Computed values

Task: estimate the r²SCAN+rVV10 result for LaAsSe in Cmce.
Answer: average Bader volume per La atom 20.9 Å³, average Bader volume per As atom 25.6 Å³ and average Bader volume per Se atom 29.8 Å³